First-principles data

Cr6AlSi (P4/mmm) / PBEsol (remark: doubtful; without LO-TO splitting) / ω_max(Γ) 423 1/cm